Calculated properties

Calculations on VNa2KBr6 in R3 with r2SCAN+U+rVV10 yield a quadrupole coupling size (V) of 8.98 MHz and a highest NQR line (V) of 1.92 MHz. Calculations on ScLi2NaBr6 in C2 with r2SCAN+rVV10 yield a quadrupole coupling size (Sc) of 1.71 MHz and a highest NQR line (Sc) of 0.364 MHz. Calculations on Ba2MgScSe5 in Cmc21 with r2SCAN+rVV10 yield a quadrupole coupling size (Sc) of 10.4 MHz and a highest NQR line (Sc) of 2.03 MHz. Calculations on CaNiRuAs2 in I-4m2 with r²SCAN yield a quadrupole coupling size (Ni) of 2.70 MHz, a highest NQR line (Ni) of 1.35 MHz, a field gradient Vzz (Ru) of -0.21 ×10²¹ V/m², a field gradient's asymmetry (Ru) of 0.00, a quadrupole coupling size (Ru) of 2.37 MHz and a highest NQR line (Ru) of 0.712 MHz. Calculations on Ni3Sn-type AlLa3 with r²SCAN yield a quadrupole coupling size (Al) of 2.42 MHz and a highest NQR line (Al) of 0.726 MHz. With r²SCAN, we obtain for NbNiZn in Pmma a quadrupole coupling size (Ni) of 3.35 MHz, a highest NQR line (Ni) of 1.82 MHz, a field gradient Vzz (Zn) of 5.24 ×10²¹ V/m², a field gradient's asymmetry (Zn) of 0.54, a quadrupole coupling size (Zn) of 15.5 MHz and a highest NQR line (Zn) of 4.41 MHz. Calculations on MgVNi6 in P4/mmm with r²SCAN yield a quadrupole coupling size (V) of 0.269 MHz and a highest NQR line (V) of 0.058 MHz. Calculations on Al2Pt8Ta in C2/m with r²SCAN yield a quadrupole coupling size (Al) of 4.05 MHz and a highest NQR line (Al) of 1.07 MHz. With r2SCAN+rVV10, we obtain for Cs2SCl4 in I4/mmm a quadrupole coupling size (S) of 82.8 MHz, a highest NQR line (S) of 41.4 MHz, a field gradient Vzz (Cl) of 20.0 ×10²¹ V/m², a field gradient's asymmetry (Cl) of 0.01, a quadrupole coupling size (Cl) of 39.5 MHz and a highest NQR line (Cl) of 19.8 MHz. Calculations on Sr6CdZrB6O18 in R-3 with r²SCAN yield a quadrupole coupling size (B) of 2.62 MHz and a highest NQR line (B) of 1.34 MHz. With r2SCAN+U, we obtain for PuLiKCl5 in C2/c a quadrupole coupling size (Li) of 0.027 MHz and a highest NQR line (Li) of 0.014 MHz. Calculations on Cu4Mg8La in I4/mmm with r²SCAN yield a quadrupole coupling size (Cu) of 12.2 MHz and a highest NQR line (Cu) of 6.38 MHz. Calculations on ZnPd5S in P4/mmm with r²SCAN yield a quadrupole coupling size (S) of 0.905 MHz and a highest NQR line (S) of 0.453 MHz. Calculations on RuCoYb2O6 in P-1 with r2SCAN+U yield a quadrupole coupling size (Ru) of 27.5 MHz and a highest NQR line (Ru) of 7.39 MHz. With r2SCAN+rVV10, we obtain for Rb2BaCd2Se4 in C2/m a quadrupole coupling size (Ba) of 64.7 MHz, a highest NQR line (Ba) of 32.4 MHz, a field gradient Vzz (Cd) of -6.85 ×10²¹ V/m² and a field gradient's asymmetry (Cd) of 0.31. Calculations on BiNaRbCs in P-3m1 with r2SCAN+rVV10 yield a quadrupole coupling size (Rb) of 3.98 MHz, a highest NQR line (Rb) of 1.99 MHz, a field gradient Vzz (Na) of 1.64 ×10²¹ V/m², a field gradient's asymmetry (Na) of 0.00, a quadrupole coupling size (Na) of 4.12 MHz and a highest NQR line (Na) of 2.06 MHz. With r2SCAN+U, we obtain for MnBaTeO6 in P312 a quadrupole coupling size (Mn) of 8.44 MHz, a highest NQR line (Mn) of 2.53 MHz, a field gradient Vzz (Te) of 2.81 ×10²¹ V/m², a field gradient's asymmetry (Te) of 0.03, a field gradient Vzz (O) of 9.15 ×10²¹ V/m² and a field gradient's asymmetry (O) of 0.94. With r²SCAN, we obtain for PdRh2Fe in P4/mmm a quadrupole coupling size (Pd) of 34.7 MHz and a highest NQR line (Pd) of 10.3 MHz. With r²SCAN, we obtain for RuLi6KO6 in R-3m a quadrupole coupling size (Li) of 0.198 MHz, a highest NQR line (Li) of 0.102 MHz, a field gradient Vzz (Ru) of 1.53 ×10²¹ V/m², a field gradient's asymmetry (Ru) of 0.00, a quadrupole coupling size (Ru) of 17.0 MHz and a highest NQR line (Ru) of 5.10 MHz. With r²SCAN, we obtain for Pd4SrSi4 in P42/nmc a quadrupole coupling size (Pd) of 20.3 MHz, a highest NQR line (Pd) of 5.74 MHz, a field gradient Vzz (Si) of -3.46 ×10²¹ V/m² and a field gradient's asymmetry (Si) of 0.52. With r²SCAN, we obtain for Co2Hf2Sc in P4/mbm a quadrupole coupling size (Hf) of 1291 MHz, a highest NQR line (Hf) of 269 MHz, a field gradient Vzz (Co) of 5.05 ×10²¹ V/m², a field gradient's asymmetry (Co) of 0.11, a quadrupole coupling size (Co) of 51.3 MHz and a highest NQR line (Co) of 11.0 MHz. Calculations on TaRu2Ba3O9 in P63/mmc with r²SCAN yield a quadrupole coupling size (Ta) of 289 MHz and a highest NQR line (Ta) of 62.0 MHz. With r²SCAN, we obtain for GaRuCr in I4mm a quadrupole coupling size (Ru) of 15.7 MHz, a highest NQR line (Ru) of 4.53 MHz, a field gradient Vzz (Ga) of -3.01 ×10²¹ V/m², a field gradient's asymmetry (Ga) of 0.42, a quadrupole coupling size (Ga) of 12.4 MHz and a highest NQR line (Ga) of 6.39 MHz. Calculations on Pt2NiV in I4/mmm with r²SCAN yield a quadrupole coupling size (Ni) of 14.3 MHz and a highest NQR line (Ni) of 7.15 MHz. Calculations on GeSb2Se4 in R-3m with r2SCAN+rVV10 yield a quadrupole coupling size (Sb) of 18.5 MHz and a highest NQR line (Sb) of 5.56 MHz. With r2SCAN+rVV10, we obtain for La2Ge2Te in R-3m a quadrupole coupling size (Ge) of 53.0 MHz, a highest NQR line (Ge) of 8.84 MHz, a field gradient Vzz (Te) of 1.15 ×10²¹ V/m² and a field gradient's asymmetry (Te) of 0.06. Calculations on BOF in Cm with r2SCAN+rVV10 yield a quadrupole coupling size (O) of 5.70 MHz, a highest NQR line (O) of 1.63 MHz, a field gradient Vzz (F) of 14.2 ×10²¹ V/m² and a field gradient's asymmetry (F) of 0.82. Calculations on CoVTi2 in P4/mmm with r²SCAN yield a quadrupole coupling size (V) of 4.48 MHz, a highest NQR line (V) of 0.960 MHz, a field gradient Vzz (Co) of -2.97 ×10²¹ V/m², a field gradient's asymmetry (Co) of 0.00, a quadrupole coupling size (Co) of 30.1 MHz and a highest NQR line (Co) of 6.46 MHz. With r²SCAN, we obtain for SnNa2KF8 in P2/m a quadrupole coupling size (Na) of 2.65 MHz, a highest NQR line (Na) of 1.33 MHz, a field gradient Vzz (Sn) of 2.93 ×10²¹ V/m² and a field gradient's asymmetry (Sn) of 0.84. Calculations on Ga3InAu4Ca2 in P-4m2 with r²SCAN yield a quadrupole coupling size (In) of 115 MHz and a highest NQR line (In) of 19.2 MHz. With r²SCAN, we obtain for NbUB4 in P6/mmm a quadrupole coupling size (B) of 0.133 MHz and a highest NQR line (B) of 0.067 MHz. With r2SCAN+U, we obtain for TiCrBiO6 in P42nm a quadrupole coupling size (Cr) of 3.44 MHz, a highest NQR line (Cr) of 1.87 MHz, a field gradient Vzz (Ti) of -2.49 ×10²¹ V/m², a field gradient's asymmetry (Ti) of 0.65, a quadrupole coupling size (Ti) of 14.9 MHz and a highest NQR line (Ti) of 3.05 MHz.